Computed values

intermediate in the aqueous oxidation of the Si-Ge bond of Si(GeH3)2(OH)-GeH3 (a cluster model of SiGe) by H2O2 with HF, 3 further explicit waters, etchant at 1 mol/L, its parts already together, multistep oxidation; at this point: adduct by B3LYP-D4/C-PCM → r(Si–Ge_leaving) 2.397 Å